Computed values

polar Pca2₁ phase of ZrO2 with 6.25 cat.% Co and compensating vacancies on 3.12% of O sites, σ = 0, single SQS configuration, Zr30Co2O62 | r2SCAN+rVV10 | mean static permittivity (at fixed strain): 24.9 | static permittivity along the long axis a (at fixed strain): 21.1 | static permittivity along b (at fixed strain): 25.6 | static permittivity along the polar axis c (at fixed strain): 27.9
anatase polymorph of TiO2 with 1 O-site vacancy and substitution of 2 Ti by Lu per 8 formula units, minimum-energy configuration among those examined, no residual stress, sp. gr. P1, anatase parent-cell axes (a ≤ b), monodomain at constant strain and 0 K | r2SCAN+rVV10 with PBEsol's Born charges and ε∞ (remark: this method missed its lab check; the anatase cell is probably only metastable; the anatase cell is partly reconstructed) | mean static permittivity: 20.4 | static permittivity along a: 16.4 | static permittivity along b: 22.4 | static permittivity along c: 22.3
polar Pca2₁ phase of Hf0.5Zr0.5O2 with 6.25 cat.% Y and compensating vacancies on 1.56% of O sites, σ = 0, single SQS configuration, Hf15Zr15Y2O63 | r2SCAN+rVV10 | mean static permittivity (at fixed strain): 22.9 | static permittivity along the long axis a (at fixed strain): 19.8 | static permittivity along b (at fixed strain): 24.0 | static permittivity along the polar axis c (at fixed strain): 24.7
polar orthorhombic (Pca21) HfO2 with La on 12.5% of the cation sites and compensating vacancies on 3.12% of the O sites, (001) film at 0% biaxial strain, one quasi-random Hf28La4O62 cell | LDA (remark: not checked against measurements) | mean static permittivity (at fixed strain): 24.6 | static permittivity normal to the film (at fixed strain): 27.4 | mean optical permittivity: 5.09 | static permittivity along the long axis a (at fixed strain): 21.8 | static permittivity along b (at fixed strain): 24.6 | static permittivity along the polar axis c (at fixed strain): 27.4